Compound & Space group & Case & Functional & Remark & Workfunction [eV] \\
\hline
rhombohedral Mo6 Ta1 & R-3, no. 148 & (11-20) slab, 17.6 Å thick & WC & - & 4.03 \\
molybdenum dioxide (MoO₂) & - & film, in (111) orientation,, approximately 8 Å thick & GGA-PBEsol & doubtful & 5.04 \\
tetragonal Ga8 Sn1 & I4/mmm, no. 139 & (110) slab, 12.3 Å thick & HLE17 & - & 4.78 \\
rhombohedral Ru4 Ti3 Zn1 & R-3m, no. 166 & (11-20) slab, 4.3 Å thick & HSE06 & - & 4.43 \\
Mn1 Se4 Sn1 & - & neutral selenium on the tin site (SeSn) in a sheet, supercell size: 36 atoms & LDA & - & 5.61 \\
L12 Pt₃In & Pm-3m, no. 221 & (111) slab, 4.6 Å thick & r2SCAN+D3(BJ)+SOC & - & 4.94 \\
orthorhombic Ge1 Ti5 & Cmmm, no. 65 & (100) slab, 5.8 Å thick & HISS & - & 3.87 \\
tetragonal Ge2 La2 N1 Sc2 & I4/mmm, no. 139 & (100) slab, 10.9 Å thick & GGA-PBEsol & - & 3.07 \\
orthorhombic P2 Sc3 & Pnma, no. 62 & (010) slab, 3.7 Å thick & GGA-PBEsol & - & 3.14 \\
MoMn2Ga & Fm-3m & (110) surface, 8.2 Å film & GGA-PBEsol & - & 4.83 \\
trigonal Ag2 Pt7 & P-31m, no. 162 & (0001) slab, 20.7 Å thick & r²SCAN & - & 5.70 \\
rhombohedral Au3 Pt1 & R-3m, no. 166 & (11-20) slab, 8.5 Å thick & v2-sregTM & - & 4.97 \\
TiIrP & P-62m & (10-10) surface, 21.5 Å film & vdW-DF2 & - & 4.36 \\
purple plague (AuAl₂) & - & (311) slab, 9.1 Å thick & r2SCAN+SOC & - & 4.69 \\
monoclinic Pd1 V5 & C2/m, no. 12 & (100) slab, 8.9 Å thick & GGA-PBEsol & - & 4.01 \\
tetragonal Ca1 Co2 N1 Si2 & I4/mmm, no. 139 & (100) slab, 7.4 Å thick & LDA & - & 4.37 \\